{"compound": "gas-phase reaction Rh(Me-amd)(CO)2 → Rh(Me-amd)(CO) + CO", "system": "Me-amd: N,N'-dimethylacetamidinate", "method": "a collision-limit estimate on ωB97M(2)//PBE0-D3(BJ) with Lindemann falloff", "remark": "not checked against measurements", "log10 of the upper-bound first-order rate constant (s⁻¹) at 300 °C under 100 Pa of N₂": -2.1}
{"compound": "gas-phase reaction WOCl4 → WOCl3 + Cl", "method": "a collision-limit estimate on ωB97M(2)//PBE0-D3(BJ) with Lindemann falloff", "remark": "not checked against measurements", "log10 of the upper-bound first-order rate constant (s⁻¹) at 300 °C under 100 Pa of N₂": -8.5}
{"compound": "gas-phase reaction CH3CH(CH3)OH → CH3C(CH3)OH + H", "method": "a collision-limit estimate on PBE0-D3(BJ) with Lindemann falloff", "remark": "not checked against measurements", "log10 of the upper-bound first-order rate constant (s⁻¹) at 300 °C under 100 Pa of N₂": -16.5}
{"compound": "the gas-phase reaction PhEt → cyclo[C(CH2)CHCHCHCHCH] + CH3", "system": "PhEt: ethylbenzene", "method": "a collision-limit estimate on CCSD(T)//PBE0-D3(BJ) with Lindemann falloff", "remark": "not checked against measurements", "log10 of the upper-bound first-order rate constant (s⁻¹) at 300 °C under 100 Pa of N₂": -10.9}